Simulation summary

According to vdW-DF-cx, FeSi2 [Fm-3m] (+1.5% biaxial strain in the (111) plane) has a N(E) within ~0.2 eV of EF of 0.868 states/eV per atom, a ⟨vF⟩ of 4.006 10⁵ m/s, a strain-induced change in total energy of 3.118 meV atom⁻¹ and an average in-plane stress (σxx + σyy)/2 (tensile > 0) of 2.506 GPa.

At the OFR2 level, hexagonal Nb6CuAsP [P-6] ((0001)-plane biaxial strain: +2.4%, cell clamped out of plane) shows a N(E) within ~0.2 eV of EF of 0.908 states/eV per atom.

According to DFT (LDA), cubic NaReF6 [Fm-3m] (remark: doubtful: the average over energy may be far from the value at the Fermi level itself, and can even change the other way) has a N(E) within ~0.2 eV of EF of 0.959 states/eV per atom.

At the SCAN+rVV10 level, rhombohedral Ru3Ni2 [R-3m] shows a N(E) within ~0.2 eV of EF of 1.080 states/eV per atom, a DOS spin polarization near EF of -26.92 % and a largest local magnetic moment (spin contribution) of 0.703 μB.

At the DFT-PBEsol level, D019 Co3Pt [P63/mmc] (spins 120° order) (remark: doubtful) shows a N(E) within ~0.2 eV of EF of 2.991 states/eV per atom, a largest local magnetic moment (spin contribution) of 0.656 μB and an E − E(parallel-spin start) of 296.4 meV per Co atom.

According to SCAN+rVV10, tetragonal Cs3O4F [I4/mmm] (under 2 GPa pressure) has a N(E) within ~0.2 eV of EF of 1.375 states/eV per atom.

According to DFT-r2SCAN, orthorhombic Ca2Co2CuO5 [Amm2] (biaxially strained by -1% in the (001) plane) (remark: doubtful) has a N(E) within ~0.2 eV of EF of 0.244 states/eV per atom and a DOS spin polarization near EF of -48.90 %.

At the DFT-r2SCAN level, cubic Rh7Si [Fm-3m] shows a N(E) within ~0.2 eV of EF of 0.896 states/eV per atom, a Hill-averaged shear modulus GH of 146.6 GPa, a VRH Young's modulus of 373.6 GPa, a C11 of 412.6 GPa, a C12 of 207.6 GPa and a C44 of 186.4 GPa.